Calculations on a sheet of As2Sb2SeTe2S3 with MACE-MPA-0 (machine-learned potential) (remark: doubtful: the cell and its end members may not have kept one structure) yield a mixing energy relative to isostructural As2Sb2SeTe5 and As2Sb2SeS5 sheets of 36.85 meV per atom.